Hf2SSe3 (P3m1) by PET-OMAD-S (machine-learned potential) (remark: doubtful: it includes the strain energy of another functional's geometry) => formation energy per atom -1.39 eV atom⁻¹
La2YAl3O9 (P4/mmm, #123) by DFT-r2SCAN => formation energy per atom -3.58 eV atom⁻¹
FeNi2 (I4/mmm, #139) by LAK (remark: doubtful: it includes the strain energy of another functional's geometry) => formation energy per atom -0.05 eV atom⁻¹
NbFeB (P-62m, #189) by DFT-PBEsol => formation energy per atom -0.64 eV atom⁻¹
NaCa2Ta3O10 (P4/mmm, #123) by DFT-r2SCAN => formation energy per atom -3.07 eV atom⁻¹
ZrAs2 (Pnma) by DFT-r2SCAN (remark: doubtful: it includes the strain energy of another functional's geometry) => formation energy per atom -0.96 eV atom⁻¹
Co2PtSi6 (P-3m1, #164) by DFT-PBE => formation energy per atom -0.46 eV atom⁻¹
PrCo4In8 (I4/mmm, #139) by DFT-PBE => formation energy per atom -0.01 eV atom⁻¹
La5Sn3 (P63/mcm) by DFT-PBEsol => formation energy per atom -0.70 eV atom⁻¹
NbMo3Te8 (P-6m2, #187) by PET-MAD-S 1.6 (machine-learned potential) (remark: doubtful: it includes the strain energy of another functional's geometry) => formation energy per atom -0.36 eV atom⁻¹
CdZnSn2O6 (R3, #146) by DFT-PBEsol => formation energy per atom -1.54 eV atom⁻¹
Ti3Nb3C4 (P-3m1, #164) by DFT-PBE (remark: doubtful: it includes the strain energy of another functional's geometry) => formation energy per atom -0.58 eV atom⁻¹
lead indium tantalate (P4/mmm, #123) by DFT-PBE => formation energy per atom -1.76 eV atom⁻¹
HfMnPb2Si2 (C2/m, #12) by optB88-vdW (remark: doubtful: it includes the strain energy of another functional's geometry) => formation energy per atom 0.29 eV atom⁻¹
Cs4CaCo3F12 (P1) by PBE+U => formation energy per atom -2.93 eV atom⁻¹
Zr4Nb2C3N3 (P-3m1) by PET-OMat-S (machine-learned potential) => formation energy per atom -1.21 eV atom⁻¹
Ga2TeS (R-3m) by DFT-r2SCAN (remark: doubtful: it includes the strain energy of another functional's geometry) => formation energy per atom -0.26 eV atom⁻¹
HZO (P21/c, #14) by DFT (LDA) => formation energy per atom -3.92 eV atom⁻¹
SnSi7C8 (R3m) by PET-MAD-S 1.6 (machine-learned potential) => formation energy per atom -0.13 eV atom⁻¹
Na5LiSe6 (Amm2, #38) by DFT-PBEsol => formation energy per atom -0.81 eV atom⁻¹
Ce4MnFe3Si4 (P-4m2, #115) by DFT-PBEsol => formation energy per atom -0.61 eV atom⁻¹
RbV2O5 (Pmmn) by WC (remark: doubtful: it includes the strain energy of another functional's geometry) => formation energy per atom -2.49 eV atom⁻¹
K2SrC2O6 (R-3m, #166) by DFT-PBEsol => formation energy per atom -2.07 eV atom⁻¹
Mn2In2Al (Cmce, #64) by DFT-PBE => formation energy per atom 0.03 eV atom⁻¹